First-principles data

ordered Ga0.2Al0.8As0.8Sb0.2 (No. 119) was studied in GW (G₀W₀@HSE06), where its theoretical E_g^dir equals 1.863 eV.

Within DD-PBE0, Ca3Se2Te (No. 164) (under an applied pressure of 1 GPa) is found to have a theoretical E_g^dir of 3.311 eV.

Within B3PW91, cadmoselite (cadmium selenide) (biaxially strained by +1.6% in the (11-20) plane) is found to have a theoretical E_g^dir of 1.519 eV. When unstrained CdSe (wurtzite, P63mc) is measured, the band gap is 1.73 eV (at Γ).

Within r2SCAN meta-GGA, AgBiO2 (No. 166) is found to have a theoretical E_g^dir of 2.331 eV.

CdAl4P4Te (R3m) (on the lattice of CdAl4P4Se) was studied in HSE12, where its theoretical E_g^dir equals 2.005 eV.

B2Al2N3As (No. 35) was studied in HISS (remark: doubtful), where its theoretical E_g^dir equals 0.401 eV.

Within HSE06 hybrid DFT, Rb2SeCl6 (No. 225) (keeping the Rb2SnCl6 lattice) is found to have a theoretical E_g^dir of 3.510 eV.

C2H6Zn (No. 14) (under an applied pressure of 2 GPa) was studied in DSH, where its theoretical E_g^dir equals 7.174 eV.